Computed values

Sn2Ag2Mg2Ba (R-3m) was studied in DFT (r2SCAN), where its V/N equals 25.7 Å^3/atom.
Pd2MnMg (P4/mmm) was studied in DFT (r2SCAN), where its local magnetic moment on Mg equals -0.03 μB, its local magnetic moment on Mn equals 4.22 μB and its local magnetic moment on Pd equals 0.20 μB.
AlSiO4H phase Egg was studied in DFT (r2SCAN), where its V/N equals 7.7 Å^3/atom.
ZnRb2Si2O6 (C2221) was studied in DFT (r2SCAN), where its heat of formation equals -2.57 eV per atom.
Within DFT (r2SCAN), PtLi2K3F9 (P-3m1) is found to have an electron DOS mass m_de of 8.1 m_0, an electron effective density of states (Nc) at 300 K of 5.8e+20 cm^-3, a gap to the next-higher conduction band of 0.12 eV, a hole effective mass of 12 m_0, a valence band DOS mass of 24 m_0 and a valence-band effective DOS at 300 K of 3e+21 cm^-3.
Al3Ag6Ca2 (R-3c) was studied in DFT (r2SCAN), where its lightness (L*) equals 85, its CIE a* equals -2, its b* (CIELAB color) equals 11 and its C* (CIELAB color) equals 11.
LaPt2Zn3 (P6/mmm) was studied in DFT (r2SCAN), where its lightness (L*) equals 80, its CIE a* equals 3, its b* (CIELAB color) equals 15 and its C* (CIELAB color) equals 15.
Within DFT (r2SCAN), OsCa2Na3O6 (C2/m) is found to have a calcium electric field gradient (V_zz) of 2.80 ×10²¹ V/m², an EFG asymmetry (Ca) of 0.21, a size of the Ca NMR quadrupolar coupling C_Q of 2.76 MHz and a highest pure quadrupole resonance frequency of calcium of 0.589 MHz.
Au2PtBa5O (Cmc21) was studied in hybrid DFT (HSE06), where its calculated energy gap including spin-orbit interaction equals 0.00 eV.
Within r2SCAN+rVV10, SnBa2Te5 (Pnma) is found to have a barium electric field gradient (V_zz) of -1.12 ×10²¹ V/m², an EFG asymmetry (Ba) of 0.79, a size of the Ba NMR quadrupolar coupling C_Q of 6.38 MHz, a highest pure quadrupole resonance frequency of barium of 3.51 MHz, a tin electric field gradient (V_zz) of -11.7 ×10²¹ V/m² and an EFG asymmetry (Sn) of 0.18.
Within DFT (r2SCAN), Ti3Fe2Ga (P4/mmm) is found to have a DOS at the Fermi level of 0.42 per eV per atom.
Ca2Lu2Sn2O (I4/mmm) was studied in DFT (r2SCAN), where its avg. Bader vol. (Ca) equals 15.8 Å³, its avg. Bader vol. (Lu) equals 15.6 Å³, its avg. Bader vol. (Sn) equals 48.7 Å³ and its avg. Bader vol. (O) equals 14.0 Å³.